Within LDA, Cs₂SbOF₅ (I4mm, no. 107) is found to have a CBM effective mass of 0.74 m0.